Computed values

Task: estimate the DFT (PBEsol) result for MgZnO2 (Pmn21) (+2% biaxial strain in the (001) plane).
Answer: volume 12.0 Å³ per atom

Task: estimate the DFT (PBE) result for rock-salt zirconium monocarbide.
Answer: formation energy -0.92 eV per atom
In the lab, it shows a formation enthalpy of -44.1 kcal/mol (298 K).

Task: estimate the DFT (PBE) result for Pb₂HfTiO₆ (lead hafnium titanium oxide) (P4/mmm, no. 123).
Answer: hole mass (harmonic mean over directions) 0.428 m_e

Q: What does r2SCAN+D3(BJ) give for BiAlSe3 (R3c)?
A: The hole mass (harmonic mean over directions) is 0.497 m_e.

Task: estimate the DFT (r2SCAN) result for LaPbAlNbO₆ (F4̄3m, no. 216).
Answer: volume 12.1 Å³ per atom

Task: estimate the DFT (PBEsol) result for InB₃N₂As₂ (R3m, no. 160) (at p = 8 GPa).
Answer: computed band gap 0.00 eV

Q: What does PBE0 give for CdI2-type nickel dioxide (-1% (0001) biaxial strain)?
A: The computed smallest direct gap is 3.268 eV.

Q: What does hybrid DFT (HSE06) give for SnPtS₄ (tin platinum sulfide) (P3̄m1, no. 164)?
A: The computed band gap is 1.27 eV.